When beta-iron monoboride (001) in Pnma (8.0 Å thick film) is calculated with GGA-PBE, the total magnetic moment per atom is 0.92 μB per atom.
We ran PW91 on K4IrO4 in I4/m and found that its total magnetic moment per atom is 0.33 μB per atom.